[GGA-PBEsol] hexagonal LuSeF in P-6m2: ΔE (vs. P4/nmm phase) = 14.71 meV per atom
[PET-OMat-S (machine-learned potential)] tetragonal TiAg2 in I4/mmm: ΔE (vs. P4/nmm phase) = 88.95 meV per atom